Computed values

[r2SCAN] a-InGaO (In:Ga = 1:2), Ga atom (bonded to 4 O; 3.59 Å from the defect) at an O vacancy (charge +2; the missing O was bonded to 1 In and 2 Ga; nearest metals In at 2.4 Å, Ga at 2.5 Å, Ga at 2.6 Å, Ga at 2.8 Å and Ga at 3.2 Å) (remark: such values missed their lab check; a learned potential made the glass; includes a lasting rearrangement of the glass): nuclear quadrupole coupling constant C_Q of ⁷¹Ga = 18.8 MHz, EFG asymmetry parameter η = 0.88
[HSE06 on r2SCAN geometries] amorphous Ga-Zn oxide (Ga:Zn = 1:1), Ga atom (bonded to 4 O; 2.20 Å from the defect) at an O vacancy (charge +2; the missing O was bonded to 2 Ga and 1 Zn; nearest metals Ga at 2.0 Å, Ga at 2.1 Å, Zn at 2.1 Å, Ga at 2.2 Å and Ga at 3.2 Å) (remark: such values missed their lab check; a learned potential made the glass; includes a lasting rearrangement of the glass): nuclear quadrupole coupling constant C_Q of ⁷¹Ga = -22.1 MHz
[r2SCAN] amorphous In-Ga-Zn oxide (In:Ga:Zn = 1:4:1), Ga atom (with a share of the trapped electrons; neighbours O at 1.91, 1.92 and 1.95 Å; nearest metal Zn at 2.41 Å; 1.73 Å from the defect) at an O vacancy holding one H (charge -1; as H on metal; the missing O was bonded to 2 Ga and 1 Zn; nearest metals Zn at 1.6 Å, Ga at 1.7 Å, Ga at 1.9 Å, Ga at 3.2 Å and Ga at 3.2 Å) (remark: such values missed their lab check; a learned potential made the glass; metals trap two of the electrons, and in HSE06 such forms are almost never as stable as charge +1): nuclear quadrupole coupling constant C_Q of ⁷¹Ga = -25.5 MHz, EFG asymmetry parameter η = 0.43
[r2SCAN with semicore states] Ga2O3 (amorphous), Ga atom (bonded to 4 O at 1.78 to 1.94 Å), defect-free, melt-quenched sample 5 (remark: such values missed their lab check; a learned potential made the glass; the sign means little, as η is near 1): nuclear quadrupole coupling constant C_Q of ⁷¹Ga = 29.6 MHz
[r2SCAN with semicore states] a-InGaO (In:Ga = 1:5), Ga atom (bonded to 4 O at 1.84 to 1.88 Å) (the lower in coupling of 2 such), defect-free, melt-quenched sample 6 (remark: such values missed their lab check; a learned potential made the glass): nuclear quadrupole coupling constant C_Q of ⁷¹Ga = 10.6 MHz
[HSE06 on r2SCAN geometries] a-GaZnO (Ga:Zn = 5:1), Ga atom (bonded to 4 O; to 5 O without the defect; 1.65 Å from the defect) at an O vacancy (charge 0; the missing O was bonded to 3 Ga; nearest metals Ga at 1.6 Å, Ga at 1.7 Å, Ga at 2.1 Å, Zn at 2.8 Å and Ga at 3.0 Å) (remark: such values missed their lab check; a learned potential made the glass): nuclear quadrupole coupling constant C_Q of ⁷¹Ga = 23.4 MHz
[r2SCAN] a-GaZnO (Ga:Zn = 2:1), Ga atom (bonded to 4 O; 2.80 Å from the defect) at interstitial H (charge +1; as a hydroxyl; nearest metals Zn at 2.4 Å, Ga at 2.5 Å, Ga at 2.8 Å, Ga at 2.8 Å and Ga at 2.9 Å) (remark: such values missed their lab check; a learned potential made the glass; includes a lasting rearrangement of the glass): nuclear quadrupole coupling constant C_Q of ⁷¹Ga = 17.5 MHz, EFG asymmetry parameter η = 0.49
[LAK on r2SCAN geometries] amorphous multicomponent oxide with In, Ga and Zn cations in a mole ratio of 1:2:1, Ga atom (bonded to 4 O; 2.68 Å from the defect) at interstitial H (charge -1; as a hydroxyl; nearest metals In at 2.6 Å, In at 2.6 Å, Ga at 2.7 Å, Ga at 2.8 Å and Ga at 3.0 Å) (remark: such values missed their lab check; a learned potential made the glass; metals trap two of the electrons, and in HSE06 such forms are almost never as stable as charge +1; includes a lasting rearrangement of the glass): nuclear quadrupole coupling constant C_Q of ⁷¹Ga = 22.1 MHz